PBEsol gives Fe at an interstitial site (Fe_{i}) in cubic BAs (F-43m, #216) (defect charge +1, spin magnetic moment 3 μB) (remark: its small supercell probably lowers the symmetry; rough, as its electronic state depends on the k-points; sensitive to a small gap between the defect's levels) a stretching force constant between Fe and As (the 6th nearest As) of 4.0 eV/Å².